Computed values

VCr3S6 (space group R-3) / r2SCAN+rVV10 (remark: not the ground state) / electron effective mass: 1.66 m_e
Sr2SiGeN4 (space group I-4, #82) / RPA@r2SCAN / energy of mixing from SrGeN2 and SrSiN2 in the I-42d structure: 4.290 meV/atom
ZrSn2GeO8 (space group I-4, #82) / DFT (r2SCAN) (remark: doubtful) / hole mass (harmonic mean over directions): 3.054 m_e
MgPbSeS (space group P1, #1) / hybrid DFT (HSE06) (remark: without LO-TO splitting) / highest zone-center phonon: 363 cm-1